The reaction Ru(tmm)(CO)3 → Ru(tmm)(CO)2* + CO (Ru(tmm)(CO)3 = tricarbonyl(trimethylenemethane)ruthenium) at a full inhibitor layer of trimethoxy(propyl)silane (bound by Si(nPr)(OMe)3 + H* → SiC5H13O2* + CH4O; 2.0 per nm²), less one molecule per cell, on amorphous TiO2 with 4.1 OH per nm² (1.46 nm² cell, gas at 10 Pa) was studied in transition-state theory on HSE06-D3(BJ)//r2SCAN+rVV10 (remark: not checked against measurements; an unconfirmed saddle; one patch of a glass that a learned potential made; with estimated vibrations), where its log10 of the site-normalized net reaction rate in s⁻¹ at 150 °C, with competing channels neglected equals -15.5, its log10 of the site-normalized net reaction rate in s⁻¹ at 250 °C, with competing channels neglected equals -12.8 and its log10 of the site-normalized net reaction rate in s⁻¹ at 350 °C, with competing channels neglected equals -10.8.
Within PBEsol on HSE06 geometries, substitutional yttrium on the silicon site in 4H-carborundum (4H polytype, quasi-cubic silicon site, 0 charge state, spin-1/2, approximately Cs symmetry) is found to have a total carbon spin population of 0.85 electrons, a total silicon spin population of 0.07 electrons and a total yttrium spin population of 0.09 electrons.
Within r2SCAN+rVV10, the reaction Si-H + H2 → Si-H + H2 of one molecule with one Si-H bond in hydrogenated amorphous silicon carbonitride (SiCN:H) with 39% H (modelled as Si36N22C28H54) (at one 1.48 Å bond picked for a low transition state, with the attacked Si bonded to 1 H and 3 C, and the leaving H to 1 Si) (remark: not checked against measurements; the glass is a bond-switching model) is found to have an energy of the pre-reaction complex relative to the gas-phase molecule and the bare glass of 0.20 eV.
a free pair of neutral chlorine and platinum atoms (lowest potential curve found, separated-atom asymptote set to zero) was studied in scalar-relativistic r2SCAN (remark: not checked against measurements), where its two-body interaction energy at 0.3 Å separation equals 7715.7 eV, its two-body interaction energy at 0.35 Å separation equals 5179.1 eV, its two-body interaction energy at 0.4 Å separation equals 3587.3 eV, its two-body interaction energy at 0.45 Å separation equals 2534.0 eV, its two-body interaction energy at 0.5 Å separation equals 1829.6 eV and its two-body interaction energy at 0.6 Å separation equals 1018.9 eV.
Within RPBE + Boltzmann transport, YNi2Ge2 (I4/mmm) (remark: the same calculation in r2SCAN missed its lab check) is found to have an EMFP at 295 K, ∥ a (ρλ product / phonon-limited resistivity) of 3.96 nm, a c-axis electron mean free path at 295 K, ρλ/ρph of 5.60 nm, an a-axis electron mean free path at 295 K (current-weighted average) of 5.15 nm and a λe along c (current-weighted, T = 295 K) of 6.32 nm.
the gas-phase ion-pair formation e⁻ + Co(CO)(NO)(NCMe) → Co(CO)(NO)⁻ + MeCN⁺ + e⁻ (NCMe: acetonitrile) was studied in ωB97M-V//ωB97X-D3(BJ) (remark: not checked against measurements; spin-contaminated), where its reaction threshold energy from thermochemistry at 0 K equals 11.42 eV.
the reaction Si3H8* → SiH3SiH2* + SiH3* on Ni/Si-terminated NiSi(010) (axes b < a < c) was studied in harmonic transition-state theory on r2SCAN+rVV10//rev-vdW-DF2 (remark: the same calculation in rev-vdW-DF2 missed its lab check on barriers; an adsorbate has partly split), where its log10 of the rate constant of the forward reaction in s⁻¹ at 200 °C equals 6.6, its log10 of the rate constant of the forward reaction in s⁻¹ at 300 °C equals 7.5 and its log10 of the rate constant of the forward reaction in s⁻¹ at 400 °C equals 8.1.
Within transition-state theory on r2SCAN+rVV10, the reaction Si-O + H2 → Si-H + H-O of one molecule with one Si-O bond in amorphous SiO2 (at one 1.62 Å bond picked as typical, with the attacked Si bonded to 4 O, and the leaving O to 2 Si at an angle of 139° to the bond) (remark: not checked against measurements; a learned potential made the glass; the highest of 2 saddles; no tunnelling or back reaction) is found to have a log10(A/s⁻¹) at 25 °C (ZPE term included in A) of 11.1, a log10 of the first-order rate constant in s⁻¹ at 400 °C for a molecule adjacent to the bond of -9.6, a log₁₀ of the pseudo-first-order rate constant per bond in s⁻¹, in equilibrium with gas at 1 bar and 400 °C of -14.4, a log10(A/s⁻¹) at 400 °C (ZPE term included in A) of 11.2, a log10 of the first-order rate constant in s⁻¹ at 900 °C for a molecule adjacent to the bond of -0.9 and a log₁₀ of the pseudo-first-order rate constant per bond in s⁻¹, in equilibrium with gas at 1 bar and 900 °C of -5.4.
the aqueous-phase oxidation of Ga(OH)2(H2O)-PH2 (a model cluster for GaP) with Br2 at the Ga-P bond (stepwise oxidative pathway, 1 M etchant, 3 added explicit waters) was studied in ωB97M-V/C-PCM//B3LYP-D4 (remark: this method missed its lab check; no saddle was found, so a constrained structure stands in for it; includes the metal's uptake of water; the metal may hold too few waters), where its relative free energy of TS2 at 25 °C (P-Br bond formation, separated reactants taken as zero) equals -146.2 kJ/mol.
One Ne atom in carbon-bridged OSG (SiCOH) with bridging CH2:O = 1:3 (model Si32C16O48H32) (one cell's bottleneck, ring composition 8 Si, 2 C, 6 O, center 2.15 Å from the nearest unperturbed host atom, shortest guest–host distance 2.24 Å (Ne–H)) was studied in r2SCAN+rVV10 (remark: the glass is a bond-switching model), where its length of the activated jump equals 5.4 Å, its greatest start-to-end displacement of an atom of the glass matrix in the activated hop equals 0.1 Å, its saddle-point energy of that single hop relative to its higher-energy endpoint (lower-precision settings) equals 0.41 eV and its single-jump Ea from the more stable side (coarser settings) equals 0.43 eV.
Within r2SCAN on HSE06 geometries, a pair made of aluminum on a lattice site and an interstitial nickel atom in elemental silicon (charge 0, spin 1/2, about Cs symmetry, nucleus: Si with 4 Si at 2.34 to 2.36 Å, 4.51 Å from the atom with the most spin, mean of 2 alike) is found to have a spin-up minus spin-down electron count in the atom's Voronoi cell of 0.021 electrons.
the PF2_ads → PF_ads + F_ads step on the Ru/Si-terminated surface of CsCl-type RuSi(110) was studied in optB88-vdW//rev-vdW-DF2 (remark: the same calculation in rev-vdW-DF2 missed its lab check), where its activation energy (Ea) relative to the adsorbed reactant state equals 0.77 eV.
A C atom (in C5O5W; bonded to O and W; one of 5 alike) of reacted W(CO)6 (split into C5O5W (on Mo and O) and CO (on Mo)) on Mo(110) slab with a p(2×1) array of O adatoms in threefold-coordinated hollows (½ monolayer) (coverage 0.89 × 10¹⁴ cm⁻²) was studied in PBEsol ΔSCF on r2SCAN+rVV10 geometries (remark: its lab check passed, but had no case like this; other products may be lower), where its carbon 1s electron binding energy below the Fermi level after calibration against a single experimental peak equals 286.15 eV.
Within r2SCAN+rVV10, the reaction Al(NMe2)2* + F* + Ga(NMe2)3(g) → Al(NMe2)3* + GaF(NMe2)2(g) at the added Al atom (originally bonded to 5 F) on α-AlF3 (01-12) surface with one additional AlF3 unit on it (surface area of 1.92 nm² per cell) (remark: not checked against measurements) is found to have a reaction energy of the ligand's uptake of 0.59 eV.
An O atom (neighbours Ga at 1.86 Å (which has 5 O), Zn at 1.97 Å (4 O), Zn at 2.14 Å (5 O), In at 2.20 Å (5 O)) in amorphous InGaZnO4 (defect-free, quenched sample 6, 1 eV broadening, energy scale calibrated to ZnO's measured peak) was studied in r2SCAN with half a core hole (remark: not checked against measurements; a learned potential made the glass), where its O K-edge σ_abs at peak 1 of 2 equals 1.01 Mb and its O K-edge XAS intensity at the top of peak 2 of 2 (as a cross section) equals 1.29 Mb.
Within HSE06-D3(BJ)//r2SCAN+rVV10, the etch step (*Ge)SiCl3 + HCl(g) → *GeH + SiCl4(g) (HCl breaking the last Si-Ge back bond; once the site has reacted with 2 HCl) on Si0.5Ge0.5(100)(2×1) with two Cl per dimer (one on each atom) (Si site with initial Si-Cl bond lengths of 2.03, 2.03 and 2.04 Å and Si-Ge of 2.43 Å, cleavage of the 2.43 Å bond, 1.22 nm² surface cell) (remark: includes the strain of a crowded layer; its k-points omit Γ, so the gap may be too wide; may include the relief of strain in an etched pit; one random arrangement of the alloy; other bonds change too) is found to have a calculated band gap Eg of the thin slab after reaction (surface states included, any gas-phase product removed) of 2.02 eV, a highest occupied energy level of the slab relative to vacuum after the reaction step and removal of any gaseous product of -6.59 eV and a vacuum-referenced energy of the slab's lowest unoccupied state after reaction and desorption of any volatile product of -4.57 eV.
a regular C-C bond near the SiO2/4H-SiC interface (polar faces, model 4) (1.1 Å into the 4H-SiC from interface 1, the Si face, (0001), of 4H-SiC against SiO2, at a site bonded to 1 C + 3 Si) was studied in r2SCAN (remark: one site in one model; the defect moves or rebonds away from this site; the same calculation in HSE06 missed its lab check), where its U_eff (q = +1) equals -1.96 eV and its U_eff (q = 0) equals 5.04 eV.
gaseous BH(NH3) (name: amminehydridoboron) was studied in B2GP-PLYP-D3(BJ)//ωB97X-D3(BJ) (remark: not checked against measurements; a ground state's spin is unsure; the ion is at best metastable; a dipole-bound anion wouldn't show in this basis), where its AEA (anion consists of loosely bound fragments) equals -0.21 eV.
Within r2SCAN+rVV10, an antiparallel bilayer of GaSe-type AlTe on InSe in AbbA CbbC stacking (stacking listed bottom to top, anions in uppercase, layers strained to a common in-plane lattice constant) (remark: not checked against measurements) is found to have an energy of the top of the valence band measured from the vacuum level on the upper side, at 0.19 of the distance from Γ to K of -5.438 eV, a fraction of the VBM probability density in layer 1 from the bottom of 24 %, a fraction of the VBM probability density in layer 2 from the bottom of 76 %, an E_CBM at Γ w.r.t. the vacuum above the top surface of -4.121 eV, a fraction of the CBM probability density in layer 1 from the bottom of 91 % and a fraction of the CBM probability density in layer 2 from the bottom of 9 %.
the gas-phase reaction AsH2(OSiMe3) → AsH2 + OSiMe3 was studied in ωB97M-V//PBE0-D3(BJ) (remark: not checked against measurements), where its bond dissociation enthalpy, ΔH_298 equals 331.0 kJ/mol, its reaction Gibbs free energy at 298 K and 1 bar equals 283 kJ/mol, its reaction Gibbs free energy at 500 K and 1 bar equals 248 kJ/mol and its reaction Gibbs free energy at 700 K and 1 bar equals 214 kJ/mol.
Within LAK + Boltzmann transport with a constant mean free path, Pd7Se2 (P21/c) (r2SCAN cell and atomic positions, with c > a > b) (remark: not checked against measurements) is found to have a transverse orbital magnetoresistance Δρ/ρ at Bλ = 100 T nm (averaged over three axes) of 3.8 %, a transverse orbital magnetoresistance Δρ/ρ at Bλ = 1000 T nm (averaged over three axes) of 76 %, a three-axis-averaged longitudinal orbital magnetoresistance at Bλ = 100 T·nm of 2.4 % and a three-axis-averaged longitudinal orbital magnetoresistance at Bλ = 1000 T·nm of 40 %.
Within HSE06 + transition-state theory with r2SCAN prefactors, hydrogen interstitial defect in amorphous In-Ga-Zn oxide of metal composition In:Ga:Zn = 3:1:2 (site average) (remark: a learned potential made the glass; not checked against measurements) is found to have a log10 proton-transfer rate constant (s⁻¹) at 100 °C, O–H···O → O···H–O, lowest-barrier hop, q = +1 of 4.3, a log10 proton-transfer rate constant (s⁻¹) at 250 °C, O–H···O → O···H–O, lowest-barrier hop, q = +1 of 6.8 and a log10 proton-transfer rate constant (s⁻¹) at 400 °C, O–H···O → O···H–O, lowest-barrier hop, q = +1 of 8.2.
Within r2SCAN+rVV10 on rev-vdW-DF2 geometries, an ordered monolayer of the silanetriol C2H8O3Si (O-H* + R-Si(OH)3 → O-Si(OH)2R* + H2O, R = ethyl) on OH/NH-terminated β-Si3N4(0001) (6.0 and 6.0 nm⁻², respectively) (remark: this kind of calculation missed its lab check; the silanes aren't cross-linked) is found to have a packing density with the lower energy per molecule (2 vs. 4) of 2.00 molecules/nm².
Within HSE06, an oxygen self-interstitial in cassiterite (stannic oxide) (ground-state configuration in each charge state) (remark: the supercell may bias an open shell's anisotropy; not checked against measurements) is found to have an ε(+2/+1) − E_VBM at ΔV/V = -1.5% (hydrostatic) of 0.367 eV, an ε(+2/+1) − E_VBM at ΔV/V = +1.5% (hydrostatic) of 0.337 eV, a thermodynamic transition level ε(+2/+1) relative to the valence band maximum under -2% biaxial strain in the (001) plane of 0.338 eV, a thermodynamic transition level ε(+2/+1) relative to the valence band maximum under +2% biaxial strain in the (001) plane of 0.402 eV, an ε(+2/+1) − E_VBM for the lowest-energy orientation under [100] uniaxial stress at -1% strain of 0.366 eV and an ε(+2/+1) − E_VBM for the lowest-energy orientation under [100] uniaxial stress at +1% strain of 0.373 eV.
Within DD-PBE0 on HSE06 geometries, a pair made of substitutional titanium on the hafnium site and an interstitial hydrogen atom in baddeleyite-type hafnium dioxide (charge 0, spin 1/2, about C1 symmetry, nucleus: O with 1 Ti at 2.09 Å and 3 Hf at 2.12 to 2.22 Å, 2.09 Å from the atom with the most spin) is found to have a ¹⁷O A_iso of 1.41 MHz, a uniaxial hyperfine constant b of the oxygen-17 nucleus (A∥ = a + 2b) of -3.56 MHz, a ¹⁷O CQ of 0.69 MHz and a spin-up minus spin-down electron count in the atom's Voronoi cell of 0.023 electrons.
an extra Co atom in fluorosilicate glass (SiOF) with 7% F (charge +1, Fermi level at mid-gap, mean over cells' lowest sites) was studied in DD-PBE0 on r2SCAN geometries (remark: not checked against measurements; the glass is a bond-switching model), where its solution energy referenced to the isolated Co atom equals -1.82 eV.
a 3C-SiC crystal (F-43m) with 1.8×10²¹ tin atoms per cubic centimeter incorporated on 3.7% of its carbon sites (periodic neutral impurities, r2SCAN lattice of the undoped host, spin-orbit coupling neglected) was studied in r2SCAN (remark: not checked against measurements; the valence band edge is ill-defined), where its calculated mean energy of the lowest impurity band in the gap (above the valence band edge) equals 0.34 eV, its calculated bottom of the lowest impurity band in the gap (above the valence band edge) equals -0.18 eV, its calculated top of the lowest impurity band in the gap (above the valence band edge) equals 1.46 eV, its filling of the lowest impurity band in the gap equals 100 %, its share on Sn of the lowest impurity band in the gap equals 35 % and its share on Sn's neighbors of the lowest impurity band in the gap equals 24 %.
Within r2SCAN+rVV10, Hf0.5Zr0.5O2 with the monoclinic P21/c structure, Gd acceptors on 6.25% of the cation sublattice, O-site vacancies (1.56%) providing charge compensation (εxx = εyy = +2% referred to the polar phase's (111) plane, this phase's own lowest-energy orientation, one SQS realization, Hf15Zr15Gd2O63) is found to have an effective coordination of Gd atoms of 6.7, an average length of bonds to Gd of 2.292 Å, an effective coordination of Hf atoms of 6.6, an average length of bonds to Hf of 2.121 Å, an effective coordination of Zr atoms of 6.6 and an average length of bonds to Zr of 2.136 Å.
Within ωB97M-V//ωB97X-D3(BJ), the S⁻ + MoO2 dissociation channel of isolated MoO2S⁻ (remark: not checked against measurements; unsure, as CCSD(T) disagrees) is found to have a D(0 K) of 5.42 eV.
the Ir/TaN/Ir sandwich with fcc (111) metal and a 15-plane, Ta-terminated B1 TaN(111) interlayer (bottom-up layer order, 4:3:4 surface meshes in the common cell, largest strain 0.7%, in-plane misorientation of close-packed rows 30° between layers 1 and 2 and 30° between layers 2 and 3, crystal axes of the two leads aligned) was studied in r2SCAN (remark: an idealized interface; a lower structure may exist), where its interlayer separation, TaN to upper iridium equals 2.22 Å, its shortest N-Ir distance across the top TaN/Ir interface equals 3.57 Å and its shortest Ta-Ir distance across the top TaN/Ir interface equals 2.47 Å.
Within HSE06 on r2SCAN geometries, an O atom (bonded to 1 In and 3 Zn; 3.38 Å from the defect) at interstitial H (charge -1; as a hydroxyl; nearest metals Zn at 2.5 Å, Zn at 2.5 Å, Zn at 2.6 Å, In at 2.6 Å and In at 2.6 Å) in non-crystalline In-Zn oxide of metal composition In:Zn = 1:1 (remark: such values missed their lab check; a learned potential made the glass; metals trap two of the electrons, and in HSE06 such forms are almost never as stable as charge +1) is found to have a ¹⁷O C_Q of 2.08 MHz.
an N dangling bond (backed by two Si) near the interface of Si3N4 on Si(001) (1.6 Å into the amorphous Si3N4 from interface 1, total charge 0, reaction: N-H + H′2 → N-H′ + HH′) was studied in HISS (remark: one path at one site in one model; an end point may not be fully relaxed; more than one step, with one saddle converged; not checked against measurements), where its energy barrier from the initial state to the transition state equals 2.46 eV and its activation energy for the reverse reaction, Ea,r equals 2.46 eV.